When GaSbSeTe₂ (No. 44) (+1.5% strain along [001], no Poisson relaxation) is calculated with PBEsol (remark: doubtful), the density of states within about 0.2 eV of the Fermi level is 0.357 states/eV per atom.

When Ge₂Ga₂Te₅ (No. 164) is calculated with LDA, the density of states within about 0.2 eV of the Fermi level is 0.355 states/eV per atom, the elastic constant C11 is 61.14 GPa, the elastic constant C12 is 51.19 GPa, the elastic constant C13 is 29.87 GPa, the elastic constant C33 is 48.01 GPa and the elastic constant C44 is -1.73 GPa.

We ran LDA on Ag₅CuSn₂ (No. 25) and found that its density of states within about 0.2 eV of the Fermi level is 0.282 states/eV per atom.

We ran PBE on AgInOS (No. 156) (at a pressure of 1 GPa) and found that its density of states within about 0.2 eV of the Fermi level is 0.419 states/eV per atom and its mean Fermi velocity is 2.759 10⁵ m/s.

We ran r2SCAN on CaPbP (No. 187) and found that its density of states within about 0.2 eV of the Fermi level is 0.347 states/eV per atom and its mean Fermi velocity is 6.501 10⁵ m/s.

When SmPdGa3 (I-4m2) is calculated with WC, the density of states within about 0.2 eV of the Fermi level is 2.656 states/eV per atom, the spin polarisation near the Fermi level is 81.79 % and the largest spin moment on one atom is 5.597 μB.

When RbZr₂PCl₆ (No. 123) is calculated with PBE, the density of states within about 0.2 eV of the Fermi level is 1.242 states/eV per atom.

When Re3B (Cmcm) is calculated with PBEsol, the density of states within about 0.2 eV of the Fermi level is 0.545 states/eV per atom.

We ran r2SCAN on BaSrHfNbO₆ (No. 216) and found that its density of states within about 0.2 eV of the Fermi level is 0.225 states/eV per atom.

We ran r2SCAN on a two-dimensional (2D) nanosheet of HfTaSe₄ (uniaxial ΔL/L_0 = +2% along the in-plane direction orthogonal to a shortest lattice vector) and found that its density of states within about 0.2 eV of the Fermi level is 0.364 states/eV per atom.

We ran LDA on WPBr (P-6m2) and found that its density of states within about 0.2 eV of the Fermi level is 0.819 states/eV per atom.

When ZrTaAl₂ (No. 25) (lattice fixed to that of ZrTaSi₂) is calculated with PBE, the density of states within about 0.2 eV of the Fermi level is 0.610 states/eV per atom and the mean Fermi velocity is 4.021 10⁵ m/s.

We ran PBE+D3 on Cd₂SSe (No. 166) ((0001) plane strained biaxially by -1.6%) (remark: doubtful: the average over energy may be far from the value at the Fermi level itself, and can even change the other way) and found that its density of states within about 0.2 eV of the Fermi level is 0.113 states/eV per atom.

We ran LDA (VWN) on ZrSi2-type HfGe₂ ((001) plane strained biaxially by +1%) and found that its density of states within about 0.2 eV of the Fermi level is 0.281 states/eV per atom.

When Mn (No. 229) (at a pressure of 6 GPa) is calculated with WC, the density of states within about 0.2 eV of the Fermi level is 1.931 states/eV per atom and the spin polarisation near the Fermi level is 31.96 %.

When Pd₂B (No. 140) is calculated with PBE, the density of states within about 0.2 eV of the Fermi level is 0.392 states/eV per atom.